First-principles data

## Ag8 Cd4 S1 Se8 Si4 Te7 in P1, No. 1
DD-r2SCANH with spin-orbit coupling results
calculated VBM–CBM gap: 1.34 eV

## Cu63 W1 in Fm-3m, No. 225
r2SCAN results
mass density: 9.41 g/cm3
energy relative to competing phases: 38 meV atom⁻¹
cohesive energy E_c: 3.92 eV/atom
DOS at the Fermi level: 0.38 per eV per atom